Computed values

Fe4MgTi (F-43m, No. 216), neutral Fe-site vacancy, 24-atom simulation cell, with respect to the elemental phases | PBEsol (remark: doubtful) | energy of formation 2.40 eV
Au4Cu (I4/mmm, No. 139), neutral Au-site vacancy (next to 12 Au), 25-atom host supercell, Au-rich regime | PBEsol | energy of formation 0.61 eV
MoS10Ta2W2, neutral S-site vacancy (next to 1 Ta and 2 W) in a sheet, 30-atom simulation cell, with respect to the elemental phases | r2SCAN | energy of formation 3.30 eV
LaInPo2 (Amm2), neutral Cu interstitial, 24-atom cell, from the pure elements | optB86b-vdW (remark: doubtful: it includes the strain energy of another functional's geometry) | energy of formation 1.01 eV
AsP2Y4 (P21/m, No. 11), neutral As-on-P antisite defect, 28-atom simulation cell, with respect to the elemental phases | r2SCAN | energy of formation 0.24 eV
CoNi9Zr2 (P4/mmm, No. 123), neutral Ni-site vacancy (site 1 of 4), 48-atom simulation cell, with respect to the elemental phases | PBEsol | energy of formation 1.86 eV
AlBaGa2Zn (I-4m2, No. 119), neutral Ba-site vacancy, 25-atom simulation cell, with respect to the elemental phases | HSE06 (remark: doubtful: it includes the strain energy of another functional's geometry) | energy of formation 3.41 eV
RuCuZn2 (P4/mmm), neutral Ru vacancy, 32-atom cell, from the pure elements | rMS-RPBEl (remark: doubtful: it includes the strain energy of another functional's geometry) | energy of formation 0.69 eV
In6S2Se3Te (Cm, No. 8), neutral S-site vacancy (site 2 of 2), 36-atom simulation cell, with respect to the elemental phases | HSE06+D3(BJ) (remark: doubtful: it includes the strain energy of another functional's geometry) | energy of formation 3.13 eV
SnTaTi2 (P42/mmc, No. 131), neutral Ti-on-Ta antisite defect, 32-atom simulation cell, with respect to the elemental phases | r2SCAN+SOC | energy of formation -0.48 eV
Ca2Ga2LaZn2 (R-3m, No. 166), neutral Zn-site vacancy, 28-atom simulation cell, with respect to the elemental phases | r2SCAN | energy of formation 1.38 eV
cesium octahydridotriborate (Cmcm, No. 63), neutral native H interstitial, 72-atom simulation cell, with respect to the elemental phases | PBEsol | energy of formation 2.17 eV
Al4Pt3TiY2 (P-4m2, No. 115), neutral Al-on-Pt antisite defect (8-fold site), 30-atom simulation cell, with respect to the elemental phases | vdW-DF2 (remark: doubtful: it includes the strain energy of another functional's geometry) | energy of formation 1.57 eV
AlMoO6Sr2 (Fm-3m, No. 225), neutral native O interstitial, 40-atom simulation cell, with respect to the elemental phases | r2SCAN | energy of formation 1.34 eV
LaScNi10 (Pmmm), neutral B interstitial, 24-atom cell, from the pure elements | HSE06 (remark: doubtful: it includes the strain energy of another functional's geometry) | energy of formation 0.67 eV
Al9CoMoRu (P1, No. 1), neutral Al-site vacancy (site 4 of 5), 36-atom simulation cell, with respect to the elemental phases | PBEsol | energy of formation 1.34 eV